Formula	Space group	Functional	Average volume per atom [Å³ per atom]
tetragonal Nb1 Rh1 Zr2	P4/mmm, No. 123	MACE-MPA-0 (machine-learned potential)	19.1